When Tl substituting for In (site 1 of 2) in Cu2ZnIn2S5 (space group P1) (1 in 8) is calculated with r2SCAN, the energy of substitution is 1.33 eV.

We ran SOGGA on NbNiSi2 (space group P4/nmm, #129) and found that its DOS within ~0.4 eV of EF is 0.579 states/eV per atom, its spin polarization near the Fermi level is -3.21 % and its highest spin moment of any atom is 0.149 μ_B.